Calculated properties

compound	space group	case	functional	remark	result
clean germanium (001) surface with a 2×1 reconstruction	-	reaction Si3H8(g) → SiH(SiH3)2* + H* (dissociative adsorption; SiH(SiH3)2 goes to the Sn atom and H to the Ge atom) at neighbouring atoms of two dimers in one row (bare Ge and bare Sn), 2.56 nm² cell	r2SCAN+rVV10	a state with two lone dangling bonds may have a lower, spin-polarized form	zero-point energy correction to the reaction energy from the separated reactants to the product 0.00 eV
hafnon (HfSiO4)	-	Si_Hf-N_O pair, charge +1, atom: N with 1 O at 1.52 Å and 2 Si at 1.80 to 1.86 Å, part of the defect	PBEsol ΔSCF on r2SCAN geometries	such values missed their lab check	N 1s core-level binding energy shift relative to substitutional N on the O site in charge state -1 4.32 eV
cubic Y2O3	Ia-3	Zr on Y's site next to a vacancy of O, in its lowest form at each charge	DD-r2SCAN	not checked against measurements	defect relaxation volume for q = 0 -2.9 Å3
Ta(110) whose terrace holds 0.8 Cl atoms per nm²	-	etch step *TaO + *Cl → TaOCl(g) (the Ta is an adatom, and takes Cl from the terrace), 1.23 nm² cell	RPBE//r2SCAN+rVV10	not checked against measurements	ΔE to the adsorbed final state, prior to desorption -0.02 eV
hydroxylated wurtzite ZnO(0001), OH_br density = 5.6 nm⁻² (br = bridging)	-	reaction O-H* + In(acac)3 → O-In(acac)2* + Hacac (first ligand exchange), 1.08 nm² cell	RPBE//r2SCAN+rVV10	r2SCAN+rVV10 missed its lab check on barriers; a higher saddle may lie on the way; the polar slab has an unscreened field	maximum uphill energy along the full pathway through desorption, from any state to any later one 1.70 eV
shorted capacitor of polar (Pca21) ZrO2 (001) on Ti-ended TiN(111) and under Mo(110)	-	8 cation planes thick, rock-salt TiN and bcc Mo strained to fit the film, abrupt single-domain model, polarization counted from cubic fluorite, polarized toward the top interface	TASK on r2SCAN+rVV10 geometries	not checked against measurements	normal component of the electric field within the film (negative if directed against the polarisation) 4.1 MV/cm
amorphous indium gallium oxide with an atomic In:Ga ratio of 1:5	-	Ga atom (neighbours O at 1.86, 1.89 and 1.92 Å; H at 1.56 Å; nearest metal In at 3.12 Å; 1.56 Å from the defect) at an O vacancy holding one H (charge +1; as H on metal; the missing O was bonded to 1 In and 2 Ga; nearest metals Ga at 1.8 Å, In at 2.3 Å, Ga at 3.0 Å, Ga at 3.6 Å and Ga at 3.7 Å)	LAK on r2SCAN geometries	such values missed their lab check; a learned potential made the glass; includes a lasting rearrangement of the glass	gallium-71 quadrupolar coupling C_Q -25.2 MHz; quadrupolar asymmetry 0.78
interstitial H in amorphous SnO2	-	18 sampled sites that can trap electrons, Fermi level at the conduction band minimum	HSE06	a learned potential made the glass; not checked against measurements	fraction of sites for which q = +1 is the stable charge state 100 %
monoclinic HfO2	-	point defect Cd_Hf, charge -1, spin 1/2, about C1 symmetry, nucleus: O with 2 Hf at 2.08 to 2.13 Å, 1 O at 2.39 Å and 1 Cd at 2.46 Å, with the most spin	r2SCAN on HSE06 geometries	this charge is never the stable one	eQV_zz/h at the ¹⁷O nucleus -11.3 MHz; N↑ − N↓ in the atom's Voronoi cell 0.629 electrons
bare Mo(110)	-	band of the wag of H bonded to B and Mo (2 modes per cell) at the reacting site after the step BH3 → BH2* + H*, 1.1 nm² cell	PBEsol	such values missed their lab check in r2SCAN+rVV10; the product may have lower forms	intensity-weighted average harmonic wavenumber 404 cm-1
amorphous indium zinc oxide with an atomic In:Zn ratio of 1:2	-	Zn atom (neighbours O at 1.92, 1.95, 1.96 and 2.07 Å; nearest metal Zn at 2.64 Å), defect-free, quenched sample 5	r2SCAN ΔSCF	not checked against measurements; a learned potential made the glass	Zn 2p BE shift vs. mean Zn BE of the defect-free film 0.01 eV
wurtzite GaN	P63mc	In on Ga's site next to Mg on Ga's site, charge -1, atom: N with 2 Ga at 1.89 Å, 1 Mg at 2.02 Å and 1 In at 2.08 Å, 2.0 Å from the defect	r2SCAN	-	N Bader charge q (ground state) -1.70 e; N Bader charge variation ΔQ with respect to the perfect lattice -0.09 e
gaseous Ti(OiPr)	-	name: isopropoxotitanium	binary-encounter-Bethe (BEB) theory on G0W0 levels//ωB97X-D3(BJ)	not checked against measurements; a ground state's spin is unsure	maximum total electron ionization cross section σ_max 16.1 Å²; peak position of the electron-impact ionization cross section 72 eV
amorphous InGaZnO_x (In/Ga/Zn molar ratio 1/2/1)	-	Ga atom (neighbours O at 1.84, 1.90 and 1.96 Å; nearest metal Zn at 3.18 Å; 1.79 Å from the defect) with the most spin in its sphere at an O vacancy holding one H (charge 0; as H on metal; the missing O was bonded to 1 In, 1 Ga and 1 Zn; nearest metals Ga at 1.8 Å, Zn at 2.2 Å, In at 2.5 Å, Zn at 3.2 Å and Ga at 3.2 Å)	LAK on r2SCAN geometries	a learned potential made the glass; this form is never the stable one in HSE06	l = 0 component of the spin population in the atom's PAW augmentation sphere 0.148 electrons; p spin population ρp inside the atom's PAW sphere 0.093 electrons; d contribution to the atomic spin moment inside the PAW sphere 0.002 electrons
inward diffusion of B at the Cu(100) surface	-	1.7 B atoms/nm², from its most stable site on the surface to that up to 2.15 Å deep	BEEF-vdW on rescaled rev-vdW-DF2 geometries	not checked against measurements	overall electronic energy barrier (w/o ZPVE) 0.45 eV
β-Ga2O3	C2/m	point defect Cl_O, charge +1, at a 3-fold site of O, Cs symmetry, atom: the defect's Cl, with 3 Ga and 2 O as neighbours	PBEsol at r2SCAN's lattice	-	Einstein frequency along the stiffest axis (all other atoms fixed) 330 cm-1
h-BN-like ZnS with 25% Mg substitution on the cation sublattice, layers constrained to be planar	-	stress-free, one quasi-random Zn36Mg12S48 cell	HSE06 on r2SCAN+rVV10 geometries	not checked against measurements	valence band edge relative to the wurtzite VBM, with levels aligned at the anions 0.31 eV; conduction band edge position relative to the wurtzite conduction band edge, aligned at the anions -0.68 eV
H transfer from adsorbed SiH2Cl2 to the surface, leaving adsorbed SiHCl2, on Si-terminated C54-TiSi2(111) already bearing 1.7 C6H6 per square nanometer	-	1.82 nm² cell	harmonic transition-state theory on optB88-vdW//rev-vdW-DF2	the same calculation in rev-vdW-DF2 missed its lab check on clean surfaces' barriers; it may split as it lands	log10(kf/s⁻¹) at 200 °C 12.6; log10(kf/s⁻¹) at 300 °C 12.7; log10(kf/s⁻¹) at 400 °C 12.7
4H-SiC	-	O_i-Si_C pair, 4H polytype, charge +1, spin 1/2, on the quasi-cubic site of C, about C1 symmetry, nucleus: Si with 4 C at 1.87 to 1.89 Å, 4.63 Å from the atom with the most spin	DD-PBE0 on HSE06 geometries	this charge is never the stable one; the isotropic part lacks core polarization	isotropic hyperfine interaction with the ²⁹Si nucleus -51.2 MHz; A_dip(²⁹Si) (A∥ = A_iso + 2A_dip) -7.05 MHz
CH3OH* → CH2OH* + H* step on the (211) facet of Rh precovered with 1.7 hfac per nm²	-	1.78 nm² cell, hfac: hexafluoroacetylacetonate	RPBE//rev-vdW-DF2	not checked against measurements; the layer has a lower arrangement that the search missed; the search may have missed a lower arrangement of the layer	reaction energy at infinite separation of the adsorbed species 0.03 eV
As2Se3	C2/m	point defect Re_As, on the 4i site with 6 Se neighbours at a mean 2.68 Å	DD-RSH-CAM	-	nearest-neighbor Re-Se distance (charge state +1) 2.50 Å; Re displacement from the ideal lattice site, charge state +1 0.16 Å; nearest-neighbor Re-Se distance (charge state 0) 2.53 Å; Re displacement from the ideal lattice site, charge state 0 0.19 Å; nearest-neighbor Re-As distance (charge state -1) 2.47 Å; Re displacement from the ideal lattice site, charge state -1 0.52 Å
transition state of the gas-phase reaction Ru(cyclo[CHCHCHCHN])(EtCp) + Si(CH3)(OSiH3)3 → Ru(cyclo[CHCHCHCHN])(CH3) + Si(OSiH3)3(cyclo[C(CH2CH3)CHCHCHCH])	-	singlet path, step 1 of 2; second reactant: a molecular model of a methyl; surface modeled: a low-k organosilicate	ωB97X-D3(BJ)	-	imaginary frequency ν‡ (absolute value) 120 cm-1; additional inter-reactant Ru–H bond distance 2.09 Å; Mayer bond order of the additional Ru–H bond between the two reactants 0.14; additional inter-reactant Ru–Si bond distance 2.53 Å; Mayer bond order of the additional Ru–Si bond between the two reactants 0.52; Hirshfeld partial charge summed over the first reactant's atoms 0.25 e
clean hexagonal La2O3(0001)	-	C atom (in C5H7O2; bonded to H and 2 C) of reacted acetylacetone (enol) (split into C5H7O2 (on La) and H (on O)), coverage 0.83 per nm²	PBEsol ΔSCF on r2SCAN+rVV10 geometries	not checked against measurements; other products may be lower; a little less sure, as it converged slowly	BE(C 1s) − BE(C 1s of C bonded to H and 2 C in Hacac gas) -1.16 eV
amorphous gallium zinc oxide with an atomic Ga:Zn ratio of 1:5	-	O atom (bonded to 1 Ga and 2 Zn; to 1 Ga and 3 Zn without the defect; 3.04 Å from the defect) at interstitial H (charge +1; as a hydroxyl; nearest metals Zn at 2.5 Å, Zn at 2.6 Å, Zn at 2.6 Å, Zn at 2.7 Å and Zn at 2.7 Å)	HSE06 on r2SCAN geometries	such values missed their lab check; a learned potential made the glass; includes a lasting rearrangement of the glass	C_Q(¹⁷O) 4.93 MHz
Cl elimination from adsorbed SiH2Cl2 to adsorbed SiH2Cl on Si-terminated IrSi(011) (lattice axes b < a < c) carrying 19.1 Ir/nm²	-	1.57 nm² cell	rev-vdW-DF2	not checked against measurements; the surface itself rearranges; it may split as it lands; an adsorbed state may be short-lived	reaction energy at infinite separation of the adsorbed species -1.34 eV
hydroxylated α-Al2O3(0001) surface with 15.3 nm⁻² of bridging OH	-	reaction O-H* + Y(MeCp)3 → O-Y(MeCp)2* + MeCpH (first ligand exchange), 1.37 nm² cell	r2SCAN+rVV10	this method missed its lab check on barriers	activation energy Ea measured from the adsorbed state 1.35 eV; energy of the activated complex with the isolated reactants taken as zero 0.31 eV; activation barrier for the reverse reaction, starting from the adsorbed products 0.84 eV; maximum rise in energy from any state to a later one on the full reaction and desorption profile 1.35 eV
α-cristobalite SiO2(101) surface with 4.9 single silanol groups/nm²	-	reaction O-BH2* + H2O → O-BH(OH)* + H2 (co-reactant's ligand exchange; following O-H* + BH3 → O-BH2* + H2; the grafted B is bonded to one O of the surface), 1.63 nm² cell	transition-state theory on HSE06-D3(BJ)//r2SCAN+rVV10	r2SCAN+rVV10 missed its lab check on barriers	log10 of the reaction rate per free site (s⁻¹) from the gas phase at 1 Torr and 100 °C 1.9; log10 of the reaction rate per free site (s⁻¹) from the gas phase at 1 Torr and 200 °C 1.5; log10 of the reaction rate per free site (s⁻¹) from the gas phase at 1 Torr and 300 °C 1.3; log10 of the reaction rate per free site (s⁻¹) from the gas phase at 1 Torr and 400 °C 1.1; base-10 log of the elementary-step rate constant, in s⁻¹, from the adsorbed initial state at 100 °C 2.8; base-10 log of the elementary-step rate constant, in s⁻¹, from the adsorbed initial state at 200 °C 4.8
the reaction SiCl4* → SiCl3* + Cl* on Si-terminated CoSi2(111) precovered with 2.7 Me-amd per nm²	-	1.49 nm² cell, Me-amd: N,N'-dimethylacetamidinate	harmonic transition-state theory on RPBE//rev-vdW-DF2	the layer has a lower arrangement that the search missed; the barrier may be too low, as DFT didn't follow the whole path; may be too fast, as any rise to the separated fragments isn't counted	log10(kf/s⁻¹) at 200 °C 0.9; log10(kf/s⁻¹) at 300 °C 3.1; log10(kf/s⁻¹) at 400 °C 4.7; log10(reaction probability per collision from the gas) at 300 °C, site blocking by the layer ignored -11.5
amorphous InGaZnO_x (In/Ga/Zn molar ratio 2/1/3)	-	O atom (bonded to 2 In and 2 Zn; 2.84 Å from the defect) at an O vacancy holding two H (charge +2; as one H on metal and a hydroxyl; the missing O was bonded to 3 In and 1 Zn; nearest metals In at 2.1 Å, In at 2.1 Å, Zn at 2.5 Å, In at 2.6 Å and Zn at 3.2 Å)	r2SCAN	such values missed their lab check; a learned potential made the glass	C_Q(¹⁷O) 1.74 MHz; quadrupolar asymmetry 0.66
gaseous FeCpCl(CO)	-	name: carbonylchloro(cyclopentadienyl)iron	binary-encounter-Bethe (BEB) theory on Hartree-Fock orbitals with an ωB97M-V threshold	not checked against measurements; a ground state's spin is unsure	8 eV total electron ionisation (EI) cross-section 0.00251 Å²; 10 eV total electron ionisation (EI) cross-section 0.212 Å²
transition state of the gas-phase reaction HfCp2Cl2 + cyclo[NHSiH2NHSiH2] → Hf(NHSiH2NHSiH2(cyclo[CHCHCHCHCH]))CpCl2	-	singlet path; second reactant: a molecular model of a silazane ring of two Si; surface modeled: silicon nitride	ωB97X-D3(BJ)	another of the model's groups binds in the highest saddle, which may lie too low	Mayer bond order of the additional C–Si bond between the two reactants 0.36; Hirshfeld partial charge summed over the first reactant's atoms -0.01 e
zinc-blende ZnSe	F-43m	Al on Zn's site, charge +1	HSE06	-	distance between Al and its 4 nearest Se neighbours 2.42 Å; stretching force constant between aluminum and each of its 4 nearest selenium atoms 5.7 eV/Å²